Simulation summary

Q: What does r²SCAN give for YScCo4Si4 (P4/mmm)?
A: The lowest plasma energy E_p over electric-field directions is 3.41 eV and the ratio of the second-largest to the largest principal plasma energy is 0.75.

Q: What does r²SCAN give for Na8Ga26N25 (P3m1) (wavelength: 1064, thickness: 10)?
A: The lowest plasma energy E_p over electric-field directions is 0.00 eV, the ratio of the second-largest to the largest principal plasma energy is 1, the spectral width of the transparent region above the lowest plasmon frequency is 1.01 eV, the R(1064 nm) is 60 %, the plasmonic quality factor −ε_1/ε_2 at 1064 nm is 0.35 and the lightness index L* is 28.

Task: estimate the r2SCAN+rVV10 result for Ti3O5 (C2/m).
Answer: lowest plasma energy E_p over electric-field directions 2.31 eV, solar-weighted absorptance of a planar surface 54 %, plasmonic quality factor −ε_1/ε_2 at 633 nm 0.85, R(633 nm) 45 %, polarization contrast in reflectance at 633 nm 59 points and daylight transmittance at a film thickness of 10 nm 84 %

Task: estimate the GGA-PBEsol result for PbAc2Th2O6 (I4/mmm) (wavelength: 633, thickness: 200).
Answer: lowest plasma energy E_p over electric-field directions 0.01 eV, spectral width of the transparent region above the lowest plasmon frequency 1.16 eV, R(633 nm) 14 %, plasmonic quality factor −ε_1/ε_2 at 633 nm 0.00, lightness index L* 51 and a* value -2

Task: estimate the r2SCAN+rVV10 result for MgBiSb2 (P4/mmm).
Answer: lowest plasma energy E_p over electric-field directions 6.73 eV, solar-weighted absorptance of a planar surface 10 % and plasmonic quality factor −ε_1/ε_2 at 300 nm 0.00

Task: estimate the r²SCAN result for Li2MgGa (F-43m).
Answer: lowest plasma energy E_p over electric-field directions 6.42 eV, solar-weighted absorptance of a planar surface 32 %, plasmonic quality factor −ε_1/ε_2 at 250 nm 1.72, R(250 nm) 69 %, daylight transmittance at a film thickness of 10 nm 39 % and polarization contrast in reflectance at 250 nm 0 points

Q: What does GGA-PBEsol give for TiMo2AlC2 (P63/mmc) (wavelength: 633, thickness: 10)?
A: The lowest plasma energy E_p over electric-field directions is 2.40 eV, the ratio of the second-largest to the largest principal plasma energy is 1, the R(633 nm) is 48 %, the plasmonic quality factor −ε_1/ε_2 at 633 nm is 0.00, the lightness index L* is 74 and the a* value is 2.

Task: estimate the r²SCAN result for LaGa2Al2 (I4/mmm) (wavelength: 633, thickness: 10).
Answer: lowest plasma energy E_p over electric-field directions 4.79 eV, R(633 nm) 61 %, plasmonic quality factor −ε_1/ε_2 at 633 nm 0.20, lightness index L* 81, a* value 3 and b* component in CIE L*a*b* color space 1